Within transition-state theory on r²SCAN+rVV10, the reaction HfCp2Cl2 → C10H9Cl2Hf* + H* (by C-H scission; HfCp2Cl2 = dichlorobis(cyclopentadienyl)hafnium) at a full inhibitor layer of acetic acid (bound by AcOH → C2H3O2* + ½ H2; 7.4 per nm²) on bare W(110) surface (1.48 nm² surface unit cell, gas-phase pressure of 10 Pa) (remark: not checked against measurements; from a constrained structure, not a true saddle; the inhibitors move aside, over an unknown barrier; with estimated vibrations) is found to have a log10 of the prefactor of the reaction from the adsorbed state in s⁻¹ at 250 °C of 12.0 and a log10 of the forward rate constant from the adsorbed state (s⁻¹) at 250 °C of -46.4.
Hf(NO3)4 adsorbed on a full inhibitor layer of bis(dimethylamino)dimethylsilane (bound by SiMe2(NMe2)2 → SiC6H17N2* + ½ H2; 1.9 per nm²) on bare Ru(0001) surface (surface cell area 1.57 nm²) was studied in transition-state theory on rev-vdW-DF2//r²SCAN+rVV10 (remark: not checked against measurements; the inhibitors move aside, over an unknown barrier; with estimated vibrations), where its Arrhenius activation energy for molecular desorption (250 °C) equals 2.26 eV, its common logarithm of k$_{des}$ in s⁻¹ for the molecularly adsorbed species leaving intact at 150 °C equals -8.1, its common logarithm of k$_{des}$ in s⁻¹ for the molecularly adsorbed species leaving intact at 250 °C equals -2.9 and its common logarithm of k$_{des}$ in s⁻¹ for the molecularly adsorbed species leaving intact at 350 °C equals 0.5.
Within transition-state theory on ωB97M-V//r²SCAN+rVV10, the reaction O-H* + TiCl4 → O-TiCl3* + HCl (first ligand exchange) on hydroxylated monoclinic HfO2(-111), with 2.3 terminal OH and 2.3 bridging OH per nm² (1.31 nm² cell) (remark: r2SCAN+rVV10 missed its lab check on barriers; a lower path may exist) is found to have a log₁₀ of the first-order rate constant for reaction from the adsorbed state, in s⁻¹, at 100 °C of 5.9, a log₁₀ of the first-order rate constant for reaction from the adsorbed state, in s⁻¹, at 200 °C of 7.1, a log₁₀ of the first-order rate constant for reaction from the adsorbed state, in s⁻¹, at 300 °C of 8.0 and a log₁₀ of the first-order rate constant for reaction from the adsorbed state, in s⁻¹, at 400 °C of 8.5.
Si(nPr)(OMe)3 adsorbed on TiN(111), with a full layer of O in the places of the next N, and H on one O in three (molecular adsorption, coverage 0.62 nm⁻²) was studied in vdW-DF2 (remark: not checked against measurements; an idealized termination), where its adsorption energy (negative if bound) equals -1.04 eV.